a (100)-oriented Cd2ZnS3 surface in C2, monoclinic (6.0 Å thick film) was studied in DFT (PBE), where its calculated E_g (direct) equals 2.265 eV.
Within DFT (PBE), PbSb2O6 in P-31m is found to have an ε(0) of 17.5.
Within PET-OMat-S (machine-learned potential), Hf2CoNiPt2Si4 in Cm is found to have a bulk modulus K of 181 GPa.
Within PET-MAD-S 1.6 (machine-learned potential), the Mo_{Hf} defect in HfZrCN in R3m, rhombohedral (1 in every 7 substituted) is found to have a substitution energy E_sub of 2.64 eV.
Within DFT (PBE), a thin film exposing the (11-20) face of strontium nitride fluoride (approx. thickness: 8 Å, orientation: {110} (parent cubic basis), substitution: Cl for outermost F) is found to have a calculated band gap of 0.71 eV.
Pb3S2Se in P-3m1, trigonal was studied in PET-OMat-S (machine-learned potential), where its elastic modulus C44 equals 39.33 GPa, its Poisson's ratio ν_H in the Hill approximation equals 0.278, its polycrystalline longitudinal sound velocity equals 3.287 km s⁻¹, its polycrystalline shear wave velocity equals 1.823 km s⁻¹ and its θ_D from the mean sound velocity equals 199.1 K.
The neutral V_{Te} defect in PbO-type iron(II) telluride (32-atom supercell, Te-rich conditions) was studied in DFT-LDA (remark: doubtful: it includes the strain energy of another functional's geometry), where its E_form equals 2.61 eV.
Within DFT (PBEsol), the (100) surface of Y2Si3N4O3 in P-421m (11.4 Å film) is found to have an electron affinity χ of 3.01 eV.
Bi2Sb2Se3Te3 in Pm, monoclinic was studied in DFT (PBE), where its a-axis lattice constant equals 7.375 Å, its b-axis length equals 4.254 Å, its cell parameter along the c axis equals 10.96 Å, its calculated density equals 6.360 g cm⁻³, its average nearest-neighbor distance equals 2.923 Å and its lattice parameter β (conventional cell) equals 103.4 degrees.
Within DFT (PBE), the Cu_{Zn} defect in Mg3ZnO4 in C2/m, monoclinic (1 in every 4 substituted) is found to have a total magnetic moment per cell of 1 μB and a maximum site-projected spin moment of 0.592 μB.
The neutral V_{Pb} defect in litharge (lead monoxide) (biaxially strained by -1.5% in the (001) plane, supercell of 32 atoms, oxygen-rich) was studied in r2SCAN+rVV10 (remark: doubtful: it includes the strain energy of another functional's geometry), where its E_form equals 2.04 eV.
The (100) surface of Ti5VN6 in C2/m (12.6 Å film) was studied in r2SCAN meta-GGA, where its average nearest-neighbor distance equals 2.053 Å, its slab thickness d between the centres of the outermost atoms equals 10.71 Å and its minimum interatomic distance equals 1.960 Å.